Simulation summary

formula & symmetry & theory & remark & result \\
\hline
ordered Sn0.1Ge0.1Si0.8 & #8 & DFT (LDA) & - & harmonic average of the effective mass of holes over crystal directions 0.205 mₑ; maximum zone-centre vibrational frequency of the computational cell 502.8 1/cm; excess enthalpy over a mechanical mixture of C2/m GeSi4 and C2/m SnSi4 4.531 meV/atom \\
Ba2Sr2AsSbI2 & #10 & DFT-r2SCAN & doubtful & harmonic average of the effective mass of holes over crystal directions 0.740 mₑ \\
AlB4N5 & #119 & DFT-r2SCAN & - & harmonic average of the effective mass of holes over crystal directions 0.936 mₑ \\
CaGa2Sb2O7 & #155 & DFT-PBEsol & doubtful & harmonic average of the effective mass of holes over crystal directions 2.536 mₑ \\
MgAg2SiS4 & #121 & mTASK & - & harmonic average of the effective mass of holes over crystal directions 1.237 mₑ \\
CsLiCdTe2 & I-4m2 & MN15-L & - & harmonic average of the effective mass of holes over crystal directions 0.519 mₑ \\
ordered K0.5Na0.5Mg0.25Zn0.75P & #42 & DFT-PBEsol & doubtful & harmonic average of the effective mass of holes over crystal directions 0.539 mₑ \\
CaSb2SnO6 & #146 & DFT-r2SCAN & doubtful & harmonic average of the effective mass of holes over crystal directions 2.384 mₑ \\